Simulation summary

1. hexagonal TiVC2 (P6_3/mmc): LDA average DOS within approximately ±0.2 eV of the Fermi level 0.687 states/eV per atom
2. tetragonal Rh2Pd3 (I4/mmm): LDA average DOS within approximately ±0.2 eV of the Fermi level 1.885 states/eV per atom
3. orthorhombic Sr2Co3O5 (Immm): r²SCAN (remark: doubtful: the cell isn't fully relaxed) average DOS within approximately ±0.2 eV of the Fermi level 0.348 states/eV per atom, spin polarization near the Fermi level -75.84 %, largest local spin magnetic moment μ_spin 2.482 μ_B
4. trigonal CaAl2Ge2 (P-3m1), at the lattice parameters of YAl2Ge2: HSE average DOS within approximately ±0.2 eV of the Fermi level 0.108 states/eV per atom